Simulation summary

K4PtP2S8 (P-1)
functional: r2SCAN+rVV10
cohesive energy with SOC: 3.71 eV atom⁻¹

CeRh3 (Pm-3m)
functional: r²SCAN
enthalpy of formation: -0.66 eV atom⁻¹